Computed values

With ωB97M-V//r2SCAN+rVV10, we obtain for a neutral Bi atom on P's site in clean (110) surface of GaP (periodic surface cell, 1.25 nm²) (remark: r2SCAN+rVV10 missed its lab check) a segregation energy from the sixth atomic layer to the top atomic layer (negative if favourable) of -1.27 eV, a segregation energy from the sixth atomic layer to the second atomic layer (negative if favourable) of -0.17 eV, a segregation energy from the sixth atomic layer to the third atomic layer (negative if favourable) of -0.18 eV and a segregation energy from the sixth atomic layer to the fourth atomic layer (negative if favourable) of -0.03 eV.

Calculations on the oxidation of the Zn–Se bond in the ZnSe cluster model Zn(OH)(H2O)2-SeH by Br2 in aqueous solution (3 extra explicit H2O, [etchant] = 1 M, multistep oxidation pathway) with PBE0-D3(BJ)/SMD//B3LYP-D4 (remark: this method missed its lab check; the change with temperature is unreliable; the metal has fewer neighbors than in many solids, so may react far more easily than its film; the metal may hold too few waters; ωB97M-V's barriers on metals are below measured ones) yield a log10 of the Eyring rate per bond in s⁻¹ (80 °C, 1 mol/L of etchant) of 9.8.

With ωB97X-D3(BJ), we obtain for the transition state of the gas-phase protolysis Pt(CH3O)(CH3)2Cp + CH3OH → Pt(CH3O)2(CH3)Cp + CH4 (singlet pathway) a Pt-C distance (breaking bond) of 2.27 Å, a Pt-C Mayer bond order (breaking bond) of 0.53, a H-O distance (breaking bond) of 1.40 Å, a H-O Mayer bond order (breaking bond) of 0.29, a Pt-O distance (forming bond) of 2.13 Å and a Pt-O Mayer bond order (forming bond) of 0.41.

Calculations on H3O⁺-mediated Si–C bond hydrolysis in Si(OH)3–CH3 (low-k SiCOH cluster model) in aqueous solution (with 6 extra water molecules treated explicitly, 1 mol L⁻¹ etchant, via a dissociative pathway) with ωB97M-V/SMD//B3LYP-D4 (remark: this method missed its lab check; probably too high, as the hydronium must stay beside the bond) yield a gas-phase electronic part of the Gibbs energy barrier at 25 °C of 68.1 kJ/mol, a continuum solvation part of the Gibbs energy barrier at 25 °C of 48.7 kJ/mol, a zero-point part of the Gibbs energy barrier at 25 °C of 1.1 kJ/mol, a thermal enthalpy part of the Gibbs energy barrier at 25 °C of -2.2 kJ/mol and an entropic (-TΔS) part of the Gibbs energy barrier at 25 °C of 56.7 kJ/mol.

With rev-vdW-DF2//r2SCAN+rVV10, we obtain for the etch step (*O)2SiCl2 + HCl(g) → (*O)SiCl3 + *OH (HCl breaking the Si-O back bond; once the site has reacted with 1 HCl) on single-silanol-terminated (101) surface of α-cristobalite SiO2 with a hydroxyl density of 4.9 nm⁻² (supercell cross-section 1.63 nm²) (remark: r2SCAN+rVV10 missed its lab check on barriers) an activation barrier (from the adsorbed state) of 1.71 eV, a transition-state energy (relative to the separated reactants) of 1.29 eV and a reverse barrier of 0.64 eV.

With binary-encounter-Bethe (BEB) theory on G0W0 levels//ωB97X-D3(BJ), we obtain for gaseous BBr2(SH) (name: dibromo(sulfanyl)borane) (remark: not checked against measurements) a total electron-impact ionization cross section at 12 eV of 0.621 Å², a total electron-impact ionization cross section at 15 eV of 2.78 Å², a total electron-impact ionization cross section at 20 eV of 6.44 Å², a total electron-impact ionization cross section at 30 eV of 10.9 Å², a total electron-impact ionization cross section at 50 eV of 14.0 Å² and a total electron-impact ionization cross section at 70 eV of 14.2 Å².

With r2SCAN+rVV10, we obtain for one He atom in amorphous In2O3 network (remark: not checked against measurements; a learned potential made the glass) a solution energy at the lowest site (from the free gas, negative if bound, median over 5 cells) of 0.45 eV and a solution energy at the lowest site with zero-point energy (from the free gas, negative if bound, median over 5 cells) of 0.51 eV.

Calculations on the band of the antisymmetric Al-O stretch of O bonded to two Al and Hf (mixed with the skeletal bend at Al bonded to six O; antisymmetric Al-O stretch of OH bonded to two Al; one mode per cell) at the reacting site after the step O-H* + Hf(OMe)4 → O-Hf(OMe)3* + MeOH on hydroxylated α-Al2O3(0001), with 15.3 bridging OH per nm² (1.4 nm² cell) with r2SCAN+rVV10 (remark: the product may have lower forms) yield a mean length of the stretching bonds of 1.833 Å and a Cartesian force constant between the bond's two atoms (along the bond) of 7.9 eV/Å².

Calculations on C on O's site next to N on O's site in HfO2 (space group Pca21) (charge +3, at a 3-fold site of O, C1 symmetry, local vibrational mode: the highest of 2, shared by the defect's C and N) with HSE06 at r2SCAN's lattice (remark: its lab check passed, but had no case like this; the structure may be metastable in r2SCAN) yield a harmonic wavenumber of 1583 cm-1.

With rev-vdW-DF2, we obtain for the reaction Ru(C6H6)(chd)* + O* → Ru(cyclo[CH2CHCHCHCHCH])(C6H6)* + OH* on Ru(10-15) precovered with 5.9 O per nm² (1.69 nm² cell, chd: 1,3-cyclohexadiene) (remark: this method missed its lab check on clean surfaces' barriers; the layer rearranges into a higher form than its reference, and a lower one may exist; an adsorbate's ring lies on the surface, and has nearly left its metal; the barrier may be far too high, as the path may not begin at the reactant's lowest pose; the search may have missed a lower arrangement of the layer) an activation barrier from the separately adsorbed reactants of 1.73 eV.

With PBE0-D3(BJ)//ωB97X-D3(BJ), we obtain for the gas-phase ion-pair formation e⁻ + MoCl3(NMe2) → MoCl3⁻ + NMe2⁺ (rearranged) + e⁻ (remark: not checked against measurements) a thermochemical threshold energy at 0 K of 6.30 eV.

With rev-vdW-DF2 with HSE06 band edges, we obtain for a germanium-on-zirconium substitution in zirconium(IV) silicate (space group I41/amd) (chemical potentials referenced to the elemental phases) (remark: not checked against measurements) a formation energy with Fermi level in mid gap of 8.29 eV and a most stable charge with Fermi level in mid gap of 0.00 e.